Simulation summary

| compound | space group | case | theory | remark | result |
|---|---|---|---|---|---|
| h-BN | - | N–H complex (N_B–H_i) | PBE0 | at or just beyond a band edge in HSE06 | (+/2+) thermodynamic transition level above the valence band edge 0.19 eV; (+/2+) thermodynamic transition level below the conduction band edge 6.11 eV |
| MgBi1.786Ta0.214O6 | #136 | random solid solution | HSE06 | - | calculated band-gap bowing 0.96 eV |
| black P | - | substitutional S atom (S_P), in the growth environment that most promotes this defect | r²SCAN+rVV10 with HSE06 band edges | - | formation energy with the Fermi level at midgap 1.39 eV |
| cation-ordered rocksalt Li3NbO4 | - | (110)-oriented surface, outermost layer Li2O2, subsurface Li2Nb | r2SCAN | - | perpendicular relaxation of the outermost lithium atoms away from the slab's central plane -0.23 Å; perpendicular relaxation of the outermost oxygen atoms away from the slab's central plane -0.04 Å |
| Ag3NSeO3 | #161 | Sr at the Ag position (Sr_Ag) | HSE06 | - | (0/+) thermodynamic transition level above the valence band edge 1.77 eV; (0/+) thermodynamic transition level below the conduction band edge 0.08 eV |
| sulvanite-type Cu3NbS4 | - | neutral S vacancy (V_S), S-rich | r2SCAN | - | defect formation energy (no ionic relaxation) 4.24 eV; change in total magnetic moment 0.0 Bohr magnetons |
| Ba2Ir3O9 | I23 | dilute Ti solute | r2SCAN | it replaces Ir | dissolution enthalpy under solute-saturated conditions 1.30 eV; ΔV on adding the solute -1.3 Å³ per solute atom |
| Cd2Si2AsP3 | #5 | (001)-oriented surface, outermost layer half a plane of As, subsurface Cd | r2SCAN | - | surface energy 0.85 J/m2 |